Computed values

- LiAgS4O14 [P-1]: r2SCAN nearest-neighbour bond length d(S–O) 1.42 Å, nearest-neighbour bond length d(Ag–O) 2.02 Å, nearest-neighbour bond length d(Li–O) 2.07 Å
- V5Mo2 [C2/m]: r2SCAN molybdenum electric field gradient (Vzz) -3.48 ×10²¹ V/m², EFG asymmetry (Mo) 0.30, magnitude of CQ(Mo) 1.85 MHz, highest nuclear quadrupole resonance frequency of molybdenum 0.546 MHz
- Cs2CoO3 [Cmce]: HSE06 calculated direct gap Eg^dir 3.09 eV
- Gd4CoAt5 [P-1, no. 2]: r2SCAN+rVV10 density of states at the Fermi level with spin-orbit coupling 0.14 per eV per atom
- Zr6C2O3N [C2/m]: r2SCAN (remark: metallic, and in good metals electrons carry most of the heat) Pugh's ratio B/G 1.88, longitudinal elastic wave velocity (vl) 7.21 km s⁻¹, transverse speed of sound 4.02 km s⁻¹, average acoustic velocity 4.48 km s⁻¹, Debye temperature θD 574 K, minimal lattice thermal conductivity (k_min) 1.6 W/m-K
- MnNi2 [Cmcm]: r2SCAN Mn local moment 3.57 μ_B
- Cr2Pd4Au3 intermetallic [C2/m, no. 12]: r2SCAN density of states at the Fermi level with spin-orbit coupling 0.54 per eV per atom
- aluminum selenide AlSe2 [C2/m, no. 12]: r2SCAN+rVV10 average Al Bader charge 2.21 e, average Se Bader charge -1.11 e
- Sr2NiSbO6 [I4/m, no. 87]: r2SCAN+U C16 12.1 GPa
- VS4I [P-1, no. 2]: HSE06 calculated energy gap 0.00 eV
- AlH2Cl3 [Cmcm]: r2SCAN + SOC SOC-induced valence-band spin splitting 0.00 meV, linear spin-splitting coefficient for holes 0.00 eV Å, conduction band spin-splitting energy 0.00 meV, k-linear conduction-band spin-splitting coefficient 0.00 eV Å
- EuS (europium(II) sulfide) [Pm-3m, no. 221], Mössbauer signal from 151Eu nuclei: r2SCAN europium isomer shift referenced to EuF3 -11.6 mm/s, e²qQ for Eu 0.00 mm/s
- potassium mercury fluoride K2Hg2F7 [Cmmm, no. 65]: r2SCAN ΔHf -1.97 eV per atom
- ScHfZn2 intermetallic [P4/mmm, no. 123]: r2SCAN (remark: metallic, and in good metals electrons carry most of the heat) Pugh's ratio B/G 2.13, longitudinal elastic wave velocity (vl) 4.48 km s⁻¹, transverse speed of sound 2.41 km s⁻¹, average acoustic velocity 2.69 km s⁻¹, Debye temperature θD 305 K, minimal lattice thermal conductivity (k_min) 0.75 W/m-K
- CoP2 (cobalt diphosphide) [Pnnm, no. 58]: r2SCAN interband imaginary permittivity ε″ at 3 eV 16, interband imaginary permittivity ε″ at 5 eV 14
- Pb5S2I6 [C2/m, no. 12]: HSE06 calculated direct gap Eg^dir 2.45 eV, calculated band gap including spin-orbit coupling 1.93 eV, calculated direct band gap with SOC 1.98 eV; vs lab value: optical gap 2.0 eV (approximate value, reflection spectra), optical gap 2.0 eV (single crystal, 298 K, approximate value, reflectance)